With DFT-PBEsol, we obtain for the twin boundary on (224̄1) in WC-type TaN (remark: not checked against measurements) a σ_GB (grain boundary energy) of 3.079 J/m^2.
With DFT-r2SCAN, we obtain for the (314̄3) boundary between twin-related grains of close-packed hexagonal Zr (remark: this method missed its lab check; may depend on the cell's size) a grain boundary formation energy of 0.618 J/m^2 and an area-normalised excess volume of 0.07 Å.
With DFT-r2SCAN, we obtain for the Σ59 (553)[1-10] symmetric tilt grain boundary in CsCl-type NiAl (remark: not checked against measurements) a grain boundary formation energy of 1.108 J/m^2 and an area-normalised excess volume of 0.37 Å.
With DFT-r2SCAN, we obtain for the Σ19 (116)[1-10] symmetric tilt grain boundary in rock-salt MgO (remark: not checked against measurements) a σ_GB (grain boundary energy) of 2.280 J/m^2 and an excess volume normalized by grain boundary area of 1.16 Å.
Calculations on the Σ53 (950)[001] symmetric tilt grain boundary in fcc Al with DFT-r2SCAN (remark: this method missed its lab check) yield a grain boundary formation energy of 0.676 J/m^2 and an area-normalised excess volume of 0.49 Å.
Calculations on the Σ97 (5 5 12)[1-10] symmetric tilt grain boundary in bcc Ta with RPBE (remark: the same calculation in r2SCAN missed its lab check; may depend on the cell's size) yield a σ_GB (grain boundary energy) of 0.859 J/m^2.
With RPBE, we obtain for the Σ3 asymmetric tilt GB in fcc Rh, (771) plane of one grain facing (113) of the other, tilt axis [11̄0] (remark: the same calculation in r2SCAN missed its lab check) a σ_GB (grain boundary energy) of 0.724 J/m^2.
With RPBE, we obtain for the Σ13 (510)[001] symmetric tilt grain boundary in fluorite CoSi2 (remark: not checked against measurements; may include another fault beside the boundary; a lower structure may exist; may depend on the cell's size) a σ_GB (grain boundary energy) of 1.057 J/m^2.
Calculations on the Σ13 (31-40)[0001] symmetric tilt grain boundary in AlB2-type TiB2 with DFT-PBEsol (remark: not checked against measurements) yield a σ_GB (grain boundary energy) of 2.896 J/m^2.
Calculations on the (021) twin boundary in monoclinic HfO₂ with DFT-PBEsol (remark: not checked against measurements) yield a σ_GB (grain boundary energy) of 1.213 J/m^2.
With RPBE, we obtain for the asymmetrical 68° grain boundary (2̄ 1 1 3)/(2̄ 1 1 8̄) of hcp Ru (remark: not checked against measurements) a grain boundary formation energy of 1.94 J/m^2.
Calculations on the asymmetric 45.0° grain boundary (4 -4 1)/(-1 -14 10) (Σ99) in L12 Al3Sc with DFT-PBEsol (remark: not checked against measurements) yield a grain boundary formation energy of 1.2 J/m^2.